Computed values

Formula & Symmetry & Case & Functional & Remark & Work function [eV] \\
\hline
W$_3$Te$_4$ & - & (10-11) slab, about 14 Å thick, with Se for the outermost Te & PBEsol & - & 4.9 \\
Hf$_2$CSb & R-3m & (11-20) surface plane, 8.5 Å film & rev-vdW-DF2 & - & 4.4 \\
LaCoNiP2 & I-4m2 & (100) surface, 7.6 Å film & BEEF-vdW & - & 4.1 \\
Ta$_2$WMoC$_4$ & P3m1 & (11-20) surface plane, 7.4 Å film & SG4 & - & 4.1 \\
BaScAu & P4/nmm & (1 0 0) surface plane, 9.6 Å film & r2SCAN+D3(BJ)-ATM & - & 2.5 \\
Nb4ZnSi & P4/mcc & (101) surface, 5.9 Å film & HSE12 & - & 4.0 \\
Na$_2$SrCoO$_4$ & I-4 & (1 0 0) surface plane, 8.5 Å film & PBEsol & - & 4.8 \\
Sr$_2$Zn$_2$GeSn & P-6m2 & (11-20) surface plane, 6.7 Å film & LDA & - & 4.0 \\
MnP-type tungsten phosphide & Pnma & (0 1 0) surface plane, 6.5 Å film & r2SCAN+SOC & - & 4.7 \\
MnCo4Ni4 & - & (100) film, about 11 Å thick (on the ordered crystal's own axes), with Pt for the outermost Ni & HSEsol & - & 4.6 \\
CrIrGa$_2$ & Fm-3m & (1 1 0) surface plane, 6.4 Å film & HSE06 & - & 4.7 \\
Sr$_2$GdO$_4$ & Pbam & (1 0 0) surface plane, 15.3 Å film & r2SCAN & - & 5.2 \\
Nb$_2$Ti$_3$C$_5$ & C2/m & (1 0 0) surface plane, 8.9 Å film & r2SCAN+SOC & - & 3.9 \\
TiF & - & Cl substituting for F in a sheet, 1 in 18 & PBEsol & - & 4.1 \\
CaMg$_2$Zn$_9$ & C2/m & (1 0 0) surface plane, 12.7 Å film & optB88-vdW & - & 3.6 \\
Pd2Ni2Zn3 & R-3m & (10-11) surface, 3.5 Å film & r2SCAN+rVV10 & - & 4.4 \\
Ca$_3$Cu$_4$Ga$_4$ & I-43m & (1 0 0) surface plane, 11.2 Å film & vdW-DF3-opt1 & - & 4.3 \\
SrMg2In6 & Immm & (100) surface, 8.9 Å film & r2SCAN+SOC & - & 3.8 \\
Rh$_4$NiIn$_5$ & P4/mmm & (1 1 0) surface plane, 4.4 Å film & HSE06 & - & 4.4 \\
BaPt$_2$As$_2$ & I4/mmm & (1 0 0) surface plane, 6.7 Å film & HSEsol & - & 3.9 \\
NiAgCu4Al2 & R3m & (11-20) surface, 4.1 Å film & r2SCAN & - & 4.5 \\
NiAu & - & (001) film, about 14 Å thick, with Cu for the outermost Au & optB86b-vdW & - & 4.5 \\
Mn$_5$Co & Cmmm & (1 0 0) surface plane, 7.0 Å film & PBEsol & doubtful & 4.5 \\
Hf$_2$Se$_3$ & C2/c & (0 1 0) surface plane, 5.6 Å film & LDA & - & 4.1 \\